DFT results

With HSE06 with spin-orbit coupling, we obtain for lutetium bismuth oxide (LuBiO₄) (space group #13) an offset of the lowest direct bandgap above the fundamental bandgap (HSE06 hybrid functional with spin–orbit interaction) of 0.05 eV and a spin–orbit lowering of the HSE06 gap Eg of -0.04 eV.

With HSE06 with spin-orbit coupling, we obtain for Bi₄TeS₅ (space group #10) an offset of the lowest direct bandgap above the fundamental bandgap (HSE06 hybrid functional with spin–orbit interaction) of 0.11 eV and a spin–orbit lowering of the HSE06 gap Eg of 0.79 eV.

Calculations on ZnAl₂GeAs₄ (space group #121) with HSE06 with spin-orbit coupling yield an offset of the lowest direct bandgap above the fundamental bandgap (HSE06 hybrid functional with spin–orbit interaction) of 0.22 eV and a spin–orbit lowering of the HSE06 gap Eg of 0.11 eV.

Calculations on CuHgZnAlTe4 (space group I-4) with HSE06 with spin-orbit coupling yield an offset of the lowest direct bandgap above the fundamental bandgap (HSE06 hybrid functional with spin–orbit interaction) of 0.00 eV and a spin–orbit lowering of the HSE06 gap Eg of 0.25 eV.

Calculations on SiBCP (space group #156) with HSE06 with spin-orbit coupling yield an offset of the lowest direct bandgap above the fundamental bandgap (HSE06 hybrid functional with spin–orbit interaction) of 1.95 eV and a spin–orbit lowering of the HSE06 gap Eg of 0.02 eV.

Calculations on Cu4InGa11As8S8 (space group P-4m2) with HSE06 with spin-orbit coupling yield an offset of the lowest direct bandgap above the fundamental bandgap (HSE06 hybrid functional with spin–orbit interaction) of 0.00 eV and a spin–orbit lowering of the HSE06 gap Eg of 0.05 eV.

Calculations on CaMgCdP2 (space group P3m1) with HSE06 with spin-orbit coupling yield an offset of the lowest direct bandgap above the fundamental bandgap (HSE06 hybrid functional with spin–orbit interaction) of 0.05 eV and a spin–orbit lowering of the HSE06 gap Eg of 0.02 eV.

Calculations on 4H-carborundum with HSE06 with spin-orbit coupling yield an offset of the lowest direct bandgap above the fundamental bandgap (HSE06 hybrid functional with spin–orbit interaction) of 1.24 eV and a spin–orbit lowering of the HSE06 gap Eg of 0.01 eV.

With HSE06 with spin-orbit coupling, we obtain for YGaO3 (space group Pnma) an offset of the lowest direct bandgap above the fundamental bandgap (HSE06 hybrid functional with spin–orbit interaction) of 0.12 eV and a spin–orbit lowering of the HSE06 gap Eg of 0.00 eV.

Calculations on LiIn₂Al₂As₃Se₂ (space group #119) with HSE06 with spin-orbit coupling yield an offset of the lowest direct bandgap above the fundamental bandgap (HSE06 hybrid functional with spin–orbit interaction) of 0.00 eV and a spin–orbit lowering of the HSE06 gap Eg of 0.10 eV.

With HSE06 with spin-orbit coupling, we obtain for silver copper iodide (AgCu₄I₅) (space group #82) an offset of the lowest direct bandgap above the fundamental bandgap (HSE06 hybrid functional with spin–orbit interaction) of 0.00 eV and a spin–orbit lowering of the HSE06 gap Eg of 0.23 eV.

With HSE06 with spin-orbit coupling, we obtain for KMgBi (space group P4/nmm) an offset of the lowest direct bandgap above the fundamental bandgap (HSE06 hybrid functional with spin–orbit interaction) of 0.00 eV and a spin–orbit lowering of the HSE06 gap Eg of 0.61 eV.

Calculations on barium niobium oxide (BaNb₈O₁₄) (space group #55) with HSE06 with spin-orbit coupling yield an offset of the lowest direct bandgap above the fundamental bandgap (HSE06 hybrid functional with spin–orbit interaction) of 0.00 eV and a spin–orbit lowering of the HSE06 gap Eg of 0.00 eV.

Calculations on germanium ditelluride (space group #122) with HSE06 with spin-orbit coupling yield an offset of the lowest direct bandgap above the fundamental bandgap (HSE06 hybrid functional with spin–orbit interaction) of 0.68 eV and a spin–orbit lowering of the HSE06 gap Eg of 0.22 eV.

Calculations on lutetium gallium arsenide (LuGaAs₂) (space group #156) with HSE06 with spin-orbit coupling yield an offset of the lowest direct bandgap above the fundamental bandgap (HSE06 hybrid functional with spin–orbit interaction) of 0.12 eV and a spin–orbit lowering of the HSE06 gap Eg of 0.12 eV.

With HSE06 with spin-orbit coupling, we obtain for ottemannite ditin trisulfide an offset of the lowest direct bandgap above the fundamental bandgap (HSE06 hybrid functional with spin–orbit interaction) of 0.07 eV and a spin–orbit lowering of the HSE06 gap Eg of 0.01 eV.